DFT results

We ran r2SCAN meta-GGA on rhombohedral Ru4Ir5 [R-3m] and found that its magnetization M is 0.00 μB/atom.
When Ba3Sc2O5Te [P4/mmm] is calculated with r2SCAN meta-GGA, the magnetization M is 0.00 μB/atom.